## SrRbCl2Br(100) surface (P4/mbm, no. 127), 3.8-Å-thick slab
WC results
E_vac − E_CBM: 2.04 eV

## ordered Mg0.5Cd0.5S(100) surface (Pna21, no. 33), 7.1-Å-thick slab
DFT-LDA results
E_vac − E_CBM: 4.19 eV

## BiSb3Se4Te2 (Cm), sheet, 1 layer
PBEsol+D3(BJ) results
E_vac − E_CBM: 4.90 eV

## CdAg2SiSSe3(010) surface (Cm, no. 8), 12.2-Å-thick slab
r2SCAN+D3(BJ)-ATM results
E_vac − E_CBM: 4.43 eV

## zinc molybdenum fluoride (ZnMoF6), Fe-for-Mo substitution in a sheet, 1 in every 4 substituted
HISS results
E_vac − E_CBM: 8.11 eV

## Ca5S4Se (C2/m), (100) surface, 11.6 Å film
GGA-PBEsol results
E_vac − E_CBM: 2.66 eV

## Zn2CdS2Se(11-20) surface (R3m, no. 160), 3.9-Å-thick slab
HSE results
E_vac − E_CBM: 3.15 eV

## Al2BiSbO8 (Cmmm), (010) surface, 9.8 Å film
TASK results
E_vac − E_CBM: 6.38 eV

## xenotime HoPO4(110) surface, 9.8-Å-thick slab
HSE results
E_vac − E_CBM: 2.72 eV

## Ga2Ge2O7(010) surface (P21/c, no. 14), 4.9-Å-thick slab
HSE results
E_vac − E_CBM: 4.95 eV

## Ga2InPSb2(010) surface (Cm, no. 8), 8.5-Å-thick slab
GGA-PBEsol results
E_vac − E_CBM: 3.94 eV

## gallium selenide (GaSe), 2D sheet
HSE results
E_vac − E_CBM: 3.29 eV